Computed values

## Sn3S2Te (P-3m1)
optPBE-vdW results
atomic volume: 28.0 Å3/atom

## PbSnTeSe (Pmm2), -0.5% strain applied along the [100] axis
PET-OMAD-S (machine-learned potential) results
atomic volume: 30.2 Å3/atom